compound, space group, system, functional, result
trigonal Cd2OS, "P3m1, #156", "neutral Cd vacancy defect (next to 1 O), 36-atom host supercell", GGA-PBEsol, computed occupied-unoccupied gap 0.000 eV
tetragonal HfRh6Sb, "P4/mmm, #123", "substitutional Cu impurity at the Rh site (site 2 of 2), 1 out of 24", GGA-PBEsol, N(E) within ~0.4 eV of E_F 0.771 states/eV per atom
tetragonal LaNi2GeSb, "P4/nmm, #129", "(110)-oriented surface, 8.6-Å-thick slab", GGA-PBEsol, surface energy γ 1.3 J/m^2
orthorhombic ordered Ta0.25Nb0.75W, "Pmmm, #47", "substitutional Mo impurity at the W site (next to 8 Nb), 25% Mo doping", GGA-PBEsol, N(E) within ~0.4 eV of E_F 0.696 states/eV per atom
Y3Pd2, P4/mbm, -, HSE12s, N(E) within ~0.4 eV of E_F 0.823 states/eV per atom
triclinic Sn7Ge3Si4, "P1, #1", "neutral Si vacancy defect (site 1 of 4), 42-atom host supercell", GGA-PBEsol, largest displacement of a host atom 1.986 Å
tetragonal Ti4RhCo, "P4/mmm, #123", "neutral Rh vacancy defect, 24-atom host supercell", PBEsol+DMFT, maximum PM-phase persistent d-shell moment 0.287 μ_B; instantaneous d-shell moment (maximum over sites) 1.646 μ_B
rock-salt SnSe, "Fm-3m, #225", "substitutional Ti impurity at the Sn site, 1 out of 16", MACE-MPA-0 (machine-learned potential), substitutional energy -0.8 eV
orthorhombic Hf2Zr4GaSb2, "Amm2, #38", -, rSCAN, N(E) within ~0.4 eV of E_F 0.394 states/eV per atom
trigonal Pu2O3, "P-3m1, #164", "(0001)-oriented surface, 11.7-Å-thick slab", GGA-PBEsol, surface energy γ 0.8 J/m^2
tetragonal Rb2Sc2Bi2Se, "I4/mmm, #139", "neutral Se vacancy defect, 35-atom host supercell", r²SCAN, mean outward displacement of first-shell atoms from the defect site -0.107 Å; largest displacement of a host atom 0.107 Å
TaW6, -, "thin (10-10)-oriented layer, film thickness ~10 Å, {541}-oriented with respect to the parent cubic axes, Mo in place of the outermost W", EV93, workfunction 3.9 eV